DFT results

| Crystal | System | Theory | Remark | On-site force constant of Al (in any direction) [eV/Å²] |
|---|---|---|---|---|
| ZB InAs | Al_i center, q = +3 | DFT-PBEsol | the host's gap nearly or wholly closes in this functional | 5.9 |